Calculated properties

tetragonal Ta3Mo2Cr3N4 (space group P4mm), neutral Mo vacancy (site 1 of 2), 48-atom cell
functional: r²SCAN
remark: doubtful
near-Fermi-level density of states (DOS, window half-width ≈ 0.4 eV): 0.379 states/eV per atom
spin polarisation in the vicinity of the Fermi level: -2.10 %
net spin magnetisation per cell: 10.8 μB
largest local spin magnetic moment μ_spin: 2.393 μB

tetragonal ZrCrB (space group P4/nmm), (001) facet, 13.4 Å film
functional: r²SCAN
surface energy: 1.79 J/m^2